First-principles data

compound	case	functional	remark	result
gaseous PGMEA	name: 1-methoxy-2-propyl acetate	binary-encounter-Bethe (BEB) theory on G0W0 levels//ωB97X-D3(BJ)	this method missed its lab check	maximum total EI cross section 20.7 Å²
gaseous SnCl2(NH2)	name: amidodichlorotin	binary-encounter-Bethe (BEB) theory on Hartree-Fock orbitals with an ωB97M-V threshold	this method missed its lab check	maximum total EI cross section 12.2 Å²
gaseous MoCl3(PMe3)2	name: trichlorobis(trimethylphosphine)molybdenum	binary-encounter-Bethe (BEB) theory on G0W0 levels//ωB97X-D3(BJ)	not checked against measurements	maximum total EI cross section 45.2 Å²; electron energy at the peak of the ionisation cross section 66 eV
gaseous TaCl3(OiPr)2	name: trichlorodiisopropoxotantalum	binary-encounter-Bethe (BEB) theory on G0W0 levels//ωB97X-D3(BJ)	not checked against measurements	maximum total EI cross section 35.2 Å²; electron energy at the peak of the ionisation cross section 74 eV
gaseous In(NHMe)	name: (methylamido)indium	binary-encounter-Bethe (BEB) theory on Hartree-Fock orbitals with an ωB97M-V threshold	this method missed its lab check	maximum total EI cross section 10.3 Å²
gaseous LaMe3	name: trimethyllanthanum	binary-encounter-Bethe (BEB) theory on G0W0 levels//ωB97X-D3(BJ)	not checked against measurements	maximum total EI cross section 18.2 Å²; electron energy at the peak of the ionisation cross section 63 eV
gaseous InCl(NEtMe)	name: chloro(ethylmethylamido)indium	binary-encounter-Bethe (BEB) theory on G0W0 levels//ωB97X-D3(BJ)	this method missed its lab check	maximum total EI cross section 19.7 Å²
gaseous Si(CF3)Cl	name: chloro(trifluoromethyl)silicon	binary-encounter-Bethe (BEB) theory on Hartree-Fock orbitals with an ωB97M-V threshold	this method missed its lab check	maximum total EI cross section 9.81 Å²